DFT results

| crystal | symmetry | theory | result |
|---|---|---|---|
| Rh2NiSb | #59 | r²SCAN + SOC | magneto-crystalline anisotropy energy density K_MCA 0.099 MJ/m³; anisotropy energy E_ani 0.036 meV per magnetic atom |
| Rb3NaAu2Sb2 | #6 | r²SCAN+rVV10 | Vzz(Au) -48.6 ×10²¹ V/m²; EFG asymmetry parameter η at the Au site 0.09 |